At the DFT-r2SCAN level, orthorhombic AlInCaS4 (space group Cmcm) shows a mean Ca on-site force constant of 88 N/m, a mean In on-site force constant of 159 N/m, a mean Al on-site force constant of 200 N/m and a mean S on-site force constant of 130 N/m.